Compound  Case  Functional  Remark  Result
amorphous Ga-Zn oxide (Ga:Zn = 1:1)  Ga atom (bonded to 4 O; 2.83 Å from the defect) at interstitial H (charge -1; as H on metal; nearest metals Zn at 1.6 Å, Zn at 2.2 Å, Zn at 2.4 Å, Zn at 2.8 Å and Ga at 2.8 Å)  LAK on r2SCAN geometries  such values missed their lab check; a learned potential made the glass; usually not the lowest form at this charge; includes a lasting rearrangement of the glass  ⁷¹Ga quadrupolar coupling constant C_Q 18.6 MHz
amorphous Ga-Zn oxide (Ga:Zn = 2:1)  Ga atom (bonded to 4 O at 1.80 to 1.91 Å), defect-free, quenched sample 6  r2SCAN  such values missed their lab check; a learned potential made the glass  ⁷¹Ga quadrupolar coupling constant C_Q 18.3 MHz; quadrupolar asymmetry parameter η_Q 0.53
amorphous oxide of In and Ga in the atomic ratio 3:1  Ga atom (bonded to 4 O; 3.73 Å from the defect) at an O vacancy holding two H (charge 0; as two H on metals; the missing O was bonded to 2 In and 2 Ga; nearest metals Ga at 1.8 Å, In at 2.3 Å, Ga at 2.5 Å, In at 2.6 Å and Ga at 3.5 Å)  HSE06 on r2SCAN geometries  such values missed their lab check; a learned potential made the glass  ⁷¹Ga quadrupolar coupling constant C_Q -11.3 MHz
amorphous oxide of Ga and Zn in the atomic ratio 1:2  Ga atom (bonded to 4 O at 1.79 to 1.99 Å), defect-free, melt-quenched sample 6  r2SCAN  such values missed their lab check; a learned potential made the glass  ⁷¹Ga quadrupolar coupling constant C_Q 28.3 MHz; quadrupolar asymmetry parameter η_Q 0.45
amorphous In-Ga oxide (In:Ga = 1:2)  Ga atom (bonded to 4 O at 1.82 to 1.89 Å), defect-free, quenched sample 3  r2SCAN  such values missed their lab check; a learned potential made the glass  ⁷¹Ga quadrupolar coupling constant C_Q 20.2 MHz; quadrupolar asymmetry parameter η_Q 0.27
a-InGaZnO4  Ga atom (bonded to 4 O; 3.81 Å from the defect) at an O vacancy with one H 3.5 Å away (charge -1; as H on metal; the missing O was bonded to 3 In and 1 Ga; the metals nearest to the vacant site are In at 1.6 Å, In at 1.8 Å, In at 2.2 Å, Zn at 3.5 Å and Ga at 3.6 Å)  HSE06 on r2SCAN geometries  such values missed their lab check; a learned potential made the glass; metals trap two of the electrons, and in HSE06 such forms are almost never as stable as charge +1; the sign means little, as η is near 1  ⁷¹Ga quadrupolar coupling constant C_Q -15.6 MHz
amorphous oxide of In and Ga in the atomic ratio 2:1  Ga atom (bonded to 5 O; 3.13 Å from the defect) at interstitial H (charge -1; as a hydroxyl; nearest metals Ga at 2.4 Å, In at 2.5 Å, In at 2.7 Å, In at 2.7 Å and In at 2.8 Å)  HSE06 on r2SCAN geometries  such values missed their lab check; a learned potential made the glass; metals trap two of the electrons, and in HSE06 such forms are almost never as stable as charge +1  ⁷¹Ga quadrupolar coupling constant C_Q -15.7 MHz
amorphous oxide of In and Ga in the atomic ratio 1:5  Ga atom (bonded to 5 O; to 4 O without the defect; 3.76 Å from the defect) at an O vacancy (charge 0; the missing O was bonded to 3 Ga; nearest metals Ga at 1.4 Å, Ga at 1.7 Å, Ga at 2.1 Å, Ga at 3.1 Å and Ga at 3.6 Å)  r2SCAN  such values missed their lab check; a learned potential made the glass  ⁷¹Ga quadrupolar coupling constant C_Q -16.1 MHz; quadrupolar asymmetry parameter η_Q 0.78